{"compound": "MgMn2Te3", "space_group": "I-4m2", "method": "r2SCAN+rVV10", "theoretical bandgap [eV]": 2.2}
{"compound": "Th₂CoNi₉", "space_group": "Immm", "method": "DFT-r2SCAN", "mean atomic volume [Å^3/atom]": 14}
{"compound": "SnSiS3", "space_group": "P21/m", "method": "rev-vdW-DF2", "net magnetic moment μ [μ_B/atom]": 0.0}
{"compound": "Ag3InHfO5", "space_group": "C2/m", "method": "DFT-r2SCAN", "volumetric mass density [g/cm3]": 7.75, "ΔE vs. competing phases [meV per atom]": 59, "cohesive energy [eV/atom]": 4.78}
{"compound": "CrZn₃P₄", "space_group": "Pc", "method": "r2SCAN+rVV10", "ΔHf [eV/atom]": -0.2}
{"compound": "Mg₃VN₂Se₂", "space_group": "Pc", "method": "r2SCAN+rVV10", "mean atomic volume [Å^3/atom]": 16}
{"compound": "Mn(SO₄)F", "space_group": "C2/c", "method": "r2SCAN+U", "theoretical smallest direct gap [eV]": 1.18}
{"compound": "Fe2SiO4(PO4)", "space_group": "Pmma", "method": "r2SCAN+U", "maximum atomic magnetic moment μ_max [μ_B]": 4.01, "saturation magnetic polarisation Js [T]": 0.82, "absolute DOS spin polarization at EF [%]": 95, "energy of the lowest non-ferromagnetic order relative to the ferromagnetic state [meV per magnetic atom]": 8}
{"compound": "NaFeSe₂", "space_group": "R3", "method": "r2SCAN+rVV10", "bulk elastic modulus [GPa]": 19}
{"compound": "ordered Hf₀.₅Zr₁.₅Re₃Zn", "space_group": "P3m1", "method": "DFT-r2SCAN", "elastic shear modulus [GPa]": 77, "Young's modulus (Y) [GPa]": 206}
{"compound": "HfRuTaO₇", "space_group": "P2₁/c", "method": "r2SCAN+rVV10", "ΔHf [eV/atom]": -2.6}
{"compound": "Ce₂MnN₃", "space_group": "Immm", "method": "DFT-r2SCAN", "maximum atomic magnetic moment μ_max [μ_B]": 2.58, "saturation magnetic polarisation Js [T]": 0.00, "absolute DOS spin polarization at EF [%]": 0.00, "energy of the lowest non-ferromagnetic order relative to the ferromagnetic state [meV per magnetic atom]": -124}
{"compound": "BaCoN", "space_group": "Pnma", "method": "DFT-r2SCAN", "ΔHf [eV/atom]": -0.5}
{"compound": "MoMn₃AlAs₄", "space_group": "P2₁/m", "method": "r2SCAN+rVV10", "volumetric mass density [g/cm3]": 6.27, "ΔE vs. competing phases [meV per atom]": 145, "cohesive energy [eV/atom]": 3.91, "D(EF) [per eV per atom]": 0.38}
{"compound": "CoIrBe₂", "space_group": "Fm3̄m", "method": "DFT-r2SCAN", "remark": "the magnetic order is undecided", "maximum atomic magnetic moment μ_max [μ_B]": 1.37, "saturation magnetic polarisation Js [T]": 0.00, "absolute DOS spin polarization at EF [%]": 0.00, "energy of the lowest non-ferromagnetic order relative to the ferromagnetic state [meV per magnetic atom]": -39}
{"compound": "Ti₂Ni₂In", "space_group": "P4/mbm", "method": "DFT-r2SCAN", "ΔHf [eV/atom]": -0.4}
{"compound": "Ta₂Fe₆C (101)", "space_group": "I4/mmm", "method": "DFT-r2SCAN", "vacuum work function [eV]": 3.9}
{"compound": "Sr₂GeO₃", "space_group": "P3̄", "method": "DFT-r2SCAN", "volumetric mass density [g/cm3]": 4.89, "cohesive energy [eV/atom]": 5.21}
{"compound": "Ag₁₂Au₃Te₆SBr", "space_group": "R3", "method": "r2SCAN+rVV10", "ΔHf [eV/atom]": -0.1}
{"compound": "Ga₇Ge₂", "space_group": "P1̄", "method": "DFT-r2SCAN", "mean atomic volume [Å^3/atom]": 21}
{"compound": "MoPt3P5", "space_group": "Pca21", "method": "r2SCAN+rVV10", "ΔHf [eV/atom]": -0.6}
{"compound": "CoTa₂S₆", "space_group": "C2/m", "method": "r2SCAN+rVV10", "ΔHf [eV/atom]": -1.0}
{"compound": "KNb₂Fe₄P₄", "space_group": "I4/mmm", "method": "DFT-r2SCAN", "theoretical bandgap [eV]": 0.0}
{"compound": "γ′-vanadium pentoxide", "method": "DFT-r2SCAN", "net magnetic moment μ [μ_B/atom]": 0.0}